First-principles data

orthorhombic SnGaPtBaGe (Aem2, no. 39) (periodic 1/1 multilayer) was studied in DFT-HSE06, where its energy of formation equals -0.7 eV per atom. hexagonal HgHf2N (P6_3/mmc, no. 194) was studied in DFT-r2SCAN, where its energy of formation equals -1.1 eV per atom. antiperovskite AlLu3C was studied in DFT-PBEsol, where its energy of formation equals -0.5 eV per atom. monoclinic MgSrBa2Se4 (P2/m, no. 10) was studied in DFT-PBEsol, where its energy of formation equals -1.8 eV per atom. monoclinic ZrCeSr2N4 (P2/c, no. 13) (periodic 2/2 multilayer) was studied in DFT-PBEsol, where its energy of formation equals -1.4 eV per atom. Within DFT-PBEsol, Nb2S3 (P21/m) is found to have an energy of formation of -1.2 eV per atom. Within DFT (LDA), VPdPt4 (C2/m) (remark: doubtful: it includes the strain energy of another functional's geometry) is found to have an energy of formation of -0.3 eV per atom. Within DFT-PBEsol, Li2RuIrNi2Ga2 (P-4m2) (1 + 1 superlattice) is found to have an energy of formation of -0.2 eV per atom. Within DFT (LDA), Au2MnRhS4 (P2/c) (2 + 2 superlattice) (remark: doubtful: it includes the strain energy of another functional's geometry) is found to have an energy of formation of -0.4 eV per atom. CVMo (P3m1) (1 + 1 superlattice) was studied in PET-MAD-S 1.6 (machine-learned potential), where its energy of formation equals -0.4 eV per atom. Within r2SCAN-L, orthorhombic FeWLa (Imma, no. 74) (remark: doubtful: it includes the strain energy of another functional's geometry) is found to have an energy of formation of 0.5 eV per atom. Within LAK, triclinic PdNiCo2Si4 (P1, no. 1) (periodic 1/1 multilayer) (remark: doubtful: it includes the strain energy of another functional's geometry) is found to have an energy of formation of -0.2 eV per atom. Within DFT (LDA), tetragonal cuprous aluminum tetrabromide (I-4, no. 82) (remark: doubtful: it includes the strain energy of another functional's geometry) is found to have an energy of formation of -1.1 eV per atom. Cd4CoCu3 (P4/mmm) was studied in PET-OMat-S (machine-learned potential), where its energy of formation equals 0.1 eV per atom. Within RPA@r2SCAN, HgSbAs (R3m) (remark: doubtful: it includes the strain energy of another functional's geometry) is found to have an energy of formation of 0.1 eV per atom. orthorhombic Pt3Rb2S4 (Fmmm, no. 69) was studied in WC (remark: doubtful: it includes the strain energy of another functional's geometry), where its energy of formation equals -0.7 eV per atom. orthorhombic AlHf2 (Cmcm, no. 63) was studied in DFT-r2SCAN, where its energy of formation equals -0.3 eV per atom. tetragonal ordered Sr0.5Ca0.5Pt2Sb2 (P4/nmm, no. 129) (periodic 2/2 multilayer) was studied in DFT-PBEsol, where its energy of formation equals -0.7 eV per atom. hexagonal InScTe2 (P-6m2, no. 187) (periodic 2/2 multilayer) was studied in DFT-r2SCAN, where its energy of formation equals -0.9 eV per atom. orthorhombic Ir5WTa6 (Cmmm, no. 65) was studied in BEEF-vdW (remark: doubtful: it includes the strain energy of another functional's geometry), where its energy of formation equals -0.4 eV per atom. monoclinic Hg2Zn3MgTeSSe4 (Cm, no. 8) (periodic 1/1 multilayer) was studied in DFT-HSE06, where its energy of formation equals -0.7 eV per atom. monoclinic BiSc3SbTe (P2/c, no. 13) (periodic 2/2 multilayer) was studied in DFT-r2SCAN, where its energy of formation equals -1.1 eV per atom. Within DFT (LDA), cubic RhNb3 (Pm-3n, no. 223) (remark: doubtful: it includes the strain energy of another functional's geometry) is found to have an energy of formation of -0.3 eV per atom. Within PET-OMat-S (machine-learned potential), tetragonal RhRuHf2 (P4/mmm, no. 123) (periodic 2/2 multilayer) is found to have an energy of formation of -0.8 eV per atom.